Computed values

With rev-vdW-DF2, we obtain for Ir(hfac)(CO) adsorbed on Ir(211) (hfac: hexafluoroacetylacetonate) a shortest bond from adsorbate Ir to surface Ir of 2.61 Å, a shortest bond from adsorbate O to surface Ir of 1.98 Å, a shortest bond from adsorbate C to surface Ir of 2.14 Å, a Ir-C bond length within the adsorbate of 1.88 Å, a longest C-O bond length within the adsorbate of 1.38 Å and a longest C-C bond length within the adsorbate of 1.56 Å.